Simulation summary

When O_i point defect near the interface of a-HfO₂ on a-In₂O₃ (a-HfO₂, 2.4 Å from interface 1, neighbours 1 Hf + 2 O at q = +2, 2 Hf + 2 In at q = -2) is calculated with HSE06 hybrid DFT (remark: one site in one model; a metastable level; the defect moves or rebonds away from this site; this method missed its lab check), the -1/-2 trap level above the valence band edge of amorphous In₂O₃ is 0.99 eV, the E_C − E_t (-1/-2, a-In₂O₃) is 1.05 eV, the -1/-2 trap level above the valence band edge of amorphous HfO₂ is 1.29 eV and the E_C − E_t (-1/-2, a-HfO₂) is 4.27 eV.